First-principles data

Compound	Symmetry	System	Theory	Remark	Result
wurtzite AlN	No. 186	hafnium–calcium complex (Hf_{Al}–Ca_{Al}), charge +1, spin 1/2, about C1 symmetry, nucleus: Al with 4 N at 1.85 to 1.94 Å, 1.94 Å from the atom with the most spin	r²SCAN on HSE06 geometries	-	quadrupole coupling eQVzz/h of ²⁷Al 8.93 MHz; net spin on the atom (in its Voronoi cell) -0.002 electrons
a-SiO2 with 4.1 surface OH sites per nm²	-	band of the C-C stretch of CH bonded to two C and Hf (the lower in wavenumber of 2 such; one mode per cell) at the reacting site before the step O-H* + O-Hf(C5H5)(NMe2)2* → (O)2Hf(C5H5)(NMe2)* + HNMe2 (earlier: HfCp(NMe2)3 binds at O-H and loses NMe2 as HNMe2), cell area 1.5 nm²	PBEsol	not checked against measurements; one small patch, and a learned potential made the glass	infrared intensity (per cell, field normal to the surface) 0.4 km/mol
Mo5Si3	I4/mcm	W5Si3-type structure, in shear on (110) along [001], other stresses relaxed	r²SCAN	-	strain energy (at 1.4% shear strain) 1.0 meV/atom; strain energy (at 3.5% shear strain) 6.2 meV/atom; strain energy (at 7% shear strain) 24.5 meV/atom; strain energy (at 10.5% shear strain) 53.7 meV/atom; strain energy (at 14% shear strain) 92.6 meV/atom; strain energy (at 17.5% shear strain) 139.2 meV/atom
amorphous Ga-Zn mixed oxide with a molar Ga-to-Zn ratio of 2:1	-	Ga atom (bonded to 4 O; 3.29 Å from the defect) at an O vacancy with one H 2.6 Å away (charge -1; as H on metal; the missing O was bonded to 3 Ga; the metals nearest to the vacant site are Ga at 1.4 Å, Ga at 1.6 Å, Ga at 2.2 Å, Ga at 3.4 Å and Zn at 3.4 Å)	LAK on r²SCAN geometries	such values missed their lab check; a learned potential made the glass; metals trap two of the electrons	quadrupole coupling C_Q of ⁷¹Ga -12.4 MHz
In–As bond cleavage in In(OH)2(H2O)-AsH2 (a cluster model of InAs) by OH⁻ in aqueous solution	-	cluster-continuum, 1 added explicit waters, etchant at 1 M, hydrolysis path	ωB97M-V/C-PCM//B3LYP-D4	this method missed its lab check; includes the metal's uptake of water; the metal may hold too few waters; with so few waters the separated reactants lie too high, so the etchant seems too reactive	Gibbs energy of the reactant complex relative to the separated reactants (25 °C) -84.2 kJ/mol; Gibbs energy of the first transition state relative to the separated reactants (In-As breaks, 25 °C) 21.1 kJ/mol; Gibbs energy of the intermediate relative to the separated reactants (with the bond broken and no new group other than water on the metal, 25 °C) 14.2 kJ/mol; Gibbs energy of the second transition state relative to the separated reactants (H transfer, 25 °C) 23.7 kJ/mol; Gibbs energy of the product complex relative to the separated reactants (25 °C) -24.4 kJ/mol
carbon grain boundary diffusion in fcc silver at the Σ9 (221)[1-10] symmetric tilt GB	-	-	RPBE	the same calculation in r2SCAN missed its lab check	energy of the substitutional C above the most stable state of C there 0.41 eV; energy of the interstitial C above the most stable state of C there 0.00 eV
an N vacancy with added O near the interface of HfO2 on GaN(0001)	-	1.5 Å into the GaN from interface 1, the Ga face, (0001), of GaN against HfO2	r²SCAN	one site in one model; the defect moves or rebonds away from this site; includes a wider rearrangement of the stack; not checked against measurements	passivation reaction energy (negative if exothermic) exchanging atoms with O2 molecules (Fermi level at mid-gap of GaN) -3.40 eV; passivation reaction energy (negative if exothermic) from H2O, releasing H2 (Fermi level at mid-gap of GaN) -0.91 eV
amorphous InGaZnO_x (In/Ga/Zn molar ratio 2/3/1)	-	O atom (neighbours Ga at 1.82 Å (which has 4 O), Ga at 1.86 Å (4 O), In at 2.19 Å (5 O); 3.24 Å from the defect) at an O vacancy holding one H (charge -1; as H on metal; the missing O was bonded to 1 In, 1 Ga and 2 Zn; nearest metals Zn at 1.8 Å, Zn at 1.9 Å, Ga at 2.1 Å, In at 2.4 Å and In at 3.4 Å)	HSE06 on r²SCAN geometries	such values missed their lab check; a learned potential made the glass; metals trap two of the electrons, and in HSE06 such forms are almost never as stable as charge +1	quadrupole coupling C_Q of ¹⁷O 4.75 MHz; field-gradient asymmetry η 0.65
As diffusion in the fcc Rh matrix, away from grain boundaries	-	-	RPBE	the same calculation in r2SCAN missed its lab check	energy of the substitutional As above the most stable state of As there 0.00 eV; energy of the pair of substitutional As and a vacancy on Rh sites above the most stable state of As there 1.34 eV
bare β-Ga2O3(010)	-	band of the Si-O stretch of O bonded to two Ga and Si (one mode per cell) at the reacting site after the step SiMe3(NMe2) → SiMe3* + NMe2*, 1.4 nm² cell	PBEsol	such values missed their lab check in r2SCAN+rVV10; the product may have lower forms	harmonic wavenumber 752 cm-1
the reaction Al(CH3)2* + WCl6* → Al(CH3)2Cl* + WCl5* on W(110)	-	-	optB88-vdW//rev-vdW-DF2	this method puts whole depositions too far uphill	reaction energy (each species adsorbed separately) -3.48 eV
β-Si3N4(10-10) with 4.5 NH2 and 4.5 NH per nm²	-	band of the rock of NH2 bonded to Si (6 modes per cell) at the reacting site before the step N-H* + HfCl4 → N-HfCl3* + HCl, 1.3 nm² cell	PBEsol	not checked against measurements	infrared intensity (per cell, field normal to the surface) 0.3 km/mol